Computed values

With r²SCAN, we obtain for rhombohedral C4TaTi2V (R-3m, No. 166) (NM calculation) a theoretical density of 7.74 g cm⁻³, an E_coh of 7.38 eV per atom and an electronic density of states at the Fermi level N(EF) of 0.309 per eV per atom. Calculations on tetragonal CuLiO2 (I4_1/amd, No. 141) with r²SCAN+U yield a theoretical density of 5.09 g cm⁻³ and a formation energy with respect to competing phases of 36 meV atom⁻¹. With r²SCAN, we obtain for cubic Ag3As6Ge5 (I-43m, No. 217) a theoretical density of 6.11 g cm⁻³, a formation energy with respect to competing phases of 19 meV atom⁻¹ and an E_coh of 3.25 eV per atom. With r²SCAN, we obtain for monoclinic Hf5N5Ti (C2/m, No. 12) a theoretical density of 12.45 g cm⁻³, a formation energy with respect to competing phases of 71 meV atom⁻¹, an E_coh of 7.22 eV per atom and an electronic density of states at the Fermi level N(EF) of 0.34 per eV per atom. Calculations on triclinic AsCuLiP3 (P-1, No. 2) with r²SCAN+rVV10 yield a theoretical density of 3.79 g cm⁻³, a formation energy with respect to competing phases of 4 meV atom⁻¹ and an E_coh of 3.54 eV per atom. Calculations on Ge5Si3S16 (P1) with optB86b-vdW yield a theoretical density of 2.77 g cm⁻³ and a formation energy with respect to competing phases of 23 meV atom⁻¹. Calculations on orthorhombic Hg2O3Tl (Pmmn, No. 59) with GGA-PBEsol yield a theoretical density of 10.68 g cm⁻³, a formation energy with respect to competing phases of 97 meV atom⁻¹ and an electronic density of states at the Fermi level N(EF) of 0.12 per eV per atom. Calculations on rhombohedral CF7N (R3m, No. 160) with r²SCAN+rVV10 yield a theoretical density of 2.11 g cm⁻³, a formation energy with respect to competing phases of 13 meV atom⁻¹ and an E_coh of 3.42 eV per atom.